Calculated properties

compound; symmetry; system; method; remark; result
Mg + Ca system (two neutral atoms in free space); -; lowest state found, head-on (180° c.m. scattering), c.m. energies; scalar-relativistic PBE0; not checked against measurements; "minimum internuclear distance at a collision energy of 1 eV 2.667 angstrom; minimum internuclear distance at a collision energy of 3 eV 2.166 angstrom; minimum internuclear distance at a collision energy of 10 eV 1.600 angstrom; minimum internuclear distance at a collision energy of 30 eV 1.251 angstrom; minimum internuclear distance at a collision energy of 100 eV 0.911 angstrom; minimum internuclear distance at a collision energy of 300 eV 0.628 angstrom"
monoclinic HfO2; P21/c; W on Hf's site next to interstitial H, charge -1, C1 symmetry, local vibrational mode: the highest of 2, mainly a stretch of W-H; r²SCAN; -; "Δω_harm (H→D at the defect) -638.7 cm-1; H/D wavenumber ratio in the harmonic approximation on deuteration of the defect 1.409"
hydroxylated (0001) surface of α-Al2O3 with a bridging OH density of 15.3 nm⁻²; -; "surface O atom (bonded to H and Al, and to Al of the adsorbate; donating 2 H bonds to O; 0.2 Å above the adsorbate-free surface's top heavy atom) beside intact adsorbed AlMeCl2, surface coverage 0.73 nm⁻²"; r²SCAN on r²SCAN+rVV10 geometries; -; "net Bader charge of the oxygen atom in the ground state -1.56 e; net Bader charge of the core-ionized oxygen atom, core-hole charge included -0.95 e"
amorphous form of InGaZnO4; -; O atom (neighbours Ga at 1.84 Å (which has 4 O), Ga at 1.95 Å (5 O), In at 2.12 Å (6 O)), defect-free cell from quench 7, reconstructed into a lower-energy geometry, 1 eV spectral smearing, energy scale anchored to the experimental peak of ZnO; r²SCAN with a full core hole; "such values missed their lab check; a learned potential made the glass"; "O K-edge onset energy (σ = 0.25 Mb) 532.10 eV; centroid energy of the O K-edge absorption spectrum between 528 and 548 eV 538.81 eV; O K-edge NEXAFS peak position (1st of 3) 534.5 eV; energy position of oxygen K-edge XANES peak 2 of 3 537.4 eV; O K-edge absorption peak energy (3rd of 3 peaks) 541.6 eV"
α-cristobalite SiO2(101) with 4.9 single silanols per nm²; -; "reaction O-SiH2I* + H2O → O-SiH2(OH)* + HI (co-reactant's ligand exchange; following O-H* + SiH2I2 → O-SiH2I* + HI; the grafted Si is bonded to one O of the surface), 1.63 nm² cell"; RPBE//r²SCAN+rVV10; not checked against measurements; "precursor-state adsorption energy before reaction (negative = bound) -0.37 eV; energy of the separated products relative to the separated reactants -0.34 eV; E(adsorbed products) − E(separated reactants), before desorption -0.26 eV; desorption energy of the gaseous product -0.07 eV"
atomistic model 3 of SiO2 on the (001) surface of silicon; -; "O atom (bonded to 1 H at 1.05 Å and 2 Si at 1.72 Å; bonded to the added H; 4.2 Å into the amorphous SiO2 from the interface) at interstitial H (charge +1; 4.8 Å into the amorphous SiO2 from the interface) in a stack"; HSE06 ΔSCF; "atoms' shifts narrowly missed their lab check; one small model of the interface"; O 1s binding energy shift with respect to the same atom without the defect 3.17 eV
AlH(CH3)Cl* → Al(CH3)Cl* + H* on the Al-terminated Al3Ta(110) surface; -; -; harmonic transition-state theory on RPBE//rev-vdW-DF2; -; "log10 of the forward rate constant in s⁻¹ at 200 °C 7.3; log10 of the forward rate constant in s⁻¹ at 300 °C 8.5; log10 of the forward rate constant in s⁻¹ at 400 °C 9.4; log10 of the reaction probability per gas-surface collision at 300 °C 0.0"
polar o-HfO2 with 6.25% of the cations replaced by Sc and 1.56% of the O sites left vacant as compensation; -; biaxially strained (+3%) (111) film, one Hf30Sc2O63 special quasi-random supercell, monodomain state, direction 1 the long axis and direction 3 the polar axis, with P measured from fluorite; r²SCAN+rVV10; functionals disagree widely; "e33^clamped-ion 0.54 C/m²; e33 (internal-strain contribution) -2.40 C/m²"
Si dangling bond (backed by three O) with added OH near the interface of SiO2 on the polar faces of 4H-SiC; -; 4.6 Å into the amorphous SiO2 from interface 1, the Si face (0001) of 4H-SiC against SiO2; r²SCAN; "one site in one model; this method missed its lab check"; "O–H bond length in charge state 0 0.967 angstrom; O-H stretch harmonic vibrational frequency in the 0 charge state 3675 cm-1; anharmonic oxygen-hydrogen stretching wavenumber, charge 0 3451 cm-1; harmonic O-D stretch wavenumber at charge state 0 2675 cm-1; anharmonic O-deuterium stretching vibrational frequency in the 0 charge state 2557 cm-1"
gaseous [InFCl2]2; -; -; PBE0-D3(BJ); -; "In-F bond length (central atom to ligand) 2.104 angstrom; In-Cl bond length (central atom to ligand) 2.283 angstrom; IAO atomic charge at the In center 1.23 e; Bader partial charge on the In centre 1.82 e; distance between the two central atoms 3.322 angstrom"
bare Cu(111); -; "F atom (bonded to C; one of 4 alike) of intact adsorbed C2F4, coverage 1.14 per nm²"; r²SCAN ΔSCF on r²SCAN+rVV10 geometries; its lab check passed, but had no case like this; F 1s binding energy (referenced to the Fermi level, calibrated to one measured line) 685.54 eV
pristine Ru(0001); -; C atom (bonded to 3 H and C) of intact adsorbed EtSH, surface coverage 0.99 nm⁻²; r²SCAN ΔSCF on r²SCAN+rVV10 geometries; "not checked against measurements; at best metastable, as a reacted form is lower"; "core-level C 1s binding-energy shift (relative to C bonded to 3 H and C in gaseous EtSH, after adding the adsorbate-free surface's work function) -0.68 eV; initial-state part of the C 1s shift (relative to C bonded to 3 H and C in gaseous EtSH, after adding the adsorbate-free surface's work function) 1.30 eV; final-state (screening) part of the C 1s shift (relative to C bonded to 3 H and C in gaseous EtSH, after adding the adsorbate-free surface's work function) -1.98 eV"